First-principles data

With rSCAN, we obtain for neutral antisite germanium on the rhodium sublattice in SrRhIrGe2 (I-4m2, no. 119) (25 atoms per supercell) a density of states within about 0.4 eV of the Fermi level of 0.358 states/eV per atom. With GGA-PBEsol, we obtain for Nb3Au2 (I4/mmm, no. 139) a density of states within about 0.4 eV of the Fermi level of 0.652 states/eV per atom. Calculations on Fe4PtPd (F-43m) with AM05 yield a density of states within about 0.4 eV of the Fermi level of 0.894 states/eV per atom, a spin polarisation near the Fermi level of -7.80 % and a largest spin moment on one atom of 2.275 μB. With GGA-PBEsol, we obtain for lead substituting for indium in MgRh3In2 (P-3m1, no. 164) (1 of 12 replaced) a density of states within about 0.4 eV of the Fermi level of 0.281 states/eV per atom. With GGA-PBEsol, we obtain for Zr2Rh25 (R-3m) (far pair) a density of states within about 0.4 eV of the Fermi level of 1.268 states/eV per atom and an interaction energy of the pair (negative for attraction) of 0.111 eV. Calculations on a neutral gallium monovacancy (site 1 of 3) in La2IrAu3Ga4 (P-4m2, no. 115) (30 atoms per supercell) with BEEF-vdW yield a density of states within about 0.4 eV of the Fermi level of 0.626 states/eV per atom. Calculations on IrSn (Cmcm) with vdW-DF-C09 yield a density of states within about 0.4 eV of the Fermi level of 0.438 states/eV per atom. With HISS, we obtain for W substituting for Nb (site 5 of 7) in HfNb7C6Si2 (P3m1) (14.3% W) a density of states within about 0.4 eV of the Fermi level of 0.270 states/eV per atom. Calculations on mercury substituting for indium in D019 Ti3In (1 of 6 replaced) with LDA (remark: doubtful: the average over energy may be far from the value at the Fermi level itself, and can even change the other way) yield a density of states within about 0.4 eV of the Fermi level of 1.345 states/eV per atom. Calculations on Pd3S (Cmcm, no. 63) with GGA-PBEsol yield a density of states within about 0.4 eV of the Fermi level of 0.540 states/eV per atom. With r²SCAN, we obtain for Hf2PdAg3 (P4mm, no. 99) a density of states within about 0.4 eV of the Fermi level of 0.386 states/eV per atom. Calculations on La2Pt3As (Fmmm, no. 69) with GGA-PBEsol yield a density of states within about 0.4 eV of the Fermi level of 0.491 states/eV per atom. Calculations on cobalt substituting for titanium in 1T-titanium diselenide (1 of 9 replaced) with rVV10 yield a density of states within about 0.4 eV of the Fermi level of 0.369 states/eV per atom. With GGA-PBEsol, we obtain for a neutral cobalt monovacancy (next to 4 Co, 4 Ni and 4 Ru) in RuCo4Ni2 (I4mm, no. 107) (35 atoms per supercell) a density of states within about 0.4 eV of the Fermi level of 1.321 states/eV per atom, a spin polarisation near the Fermi level of -41.10 %, a net spin moment of the cell of 33.79 μB and a largest spin moment on one atom of 1.720 μB. With r²SCAN, we obtain for indium substituting for copper (site 2 of 2) in enargite-type Cu3SbS4 (1 of 12 replaced) (remark: doubtful: the average over energy may be far from the value at the Fermi level itself, and can even change the other way) a density of states within about 0.4 eV of the Fermi level of 0.292 states/eV per atom. With r²SCAN+SOC, we obtain for ordered TaNiGe0.5Si0.5 (Pmc2_1, no. 26) a density of states within about 0.4 eV of the Fermi level of 0.543 states/eV per atom.